DFT results

ordered Ga0.5Al0.5P0.5Sb0.5 (space group Pmm2) / MS2 / calculated minimum direct band gap 0.743 eV
HgZn5S4Te2 (space group R3), +1.5% [11-20]/[0001] shear strain / GGA-PBEsol / calculated minimum direct band gap 0.570 eV
Cs2SrS2O8 (space group R-3m) / DFT-LDA / calculated minimum direct band gap 6.023 eV
Y6C3Se2S (space group C2/m) / HSE / calculated minimum direct band gap 0.833 eV